cubic Al3Sc (space group Pm-3m, No. 221), substitutional Mo on the Sc sublattice at an anti-phase boundary on (111), shift vector (1/2)[1-10], taking its bulk site as zero
functional: PBEsol on rescaled r²SCAN geometries (VASP)
remark: not checked against measurements; the reference site may not be converged
relative energy of the site adjacent to 11 Al and 1 Sc atoms at a distance of 1.2 Å from the middle of the fault: -0.762 eV
segregation energy at a site with 12 aluminum neighbours, 3.5 Å from the fault centre: -0.173 eV